DFT results

* hexagonal Ti7Nb3Ga3Sb3 in P-62m: r2SCAN+rVV10 frequency of ⁹³Nb's highest NQR line 7.04 MHz